Calculated properties

## In1 La2 Ru6 Si3 in #25, +1.5% uniaxial strain parallel to [001]
PBEsol results
remark: doubtful
longest distance from La to its first shell of neighbours: 3.891 Å

## orthorhombic lanthanum dititanate in #36, (010)-plane biaxial strain: -1.5%
PBEsol results
longest distance from La to its first shell of neighbours: 3.029 Å
strain normal to the (010) plane: 1.195 %

## La2Se2HI in Pmm2, +1% biaxial strain in the (100) plane
PBEsol results
longest distance from La to its first shell of neighbours: 2.398 Å
strain normal to the (100) plane: -0.364 %

## Ba2LaNbO6 in C2/m, +0.75% biaxial strain in the (010) plane
r2SCAN results
longest distance from La to its first shell of neighbours: 2.411 Å
strain normal to the (010) plane: -0.651 %